Simulation summary

revPBE gives ZnCd₅O₆ (C2/m) a formation energy per atom of -1.00 eV atom⁻¹. LDA gives Zn3SSe2 (P3m1) (remark: doubtful: it includes the strain energy of another functional's geometry) a formation energy per atom of -0.62 eV atom⁻¹.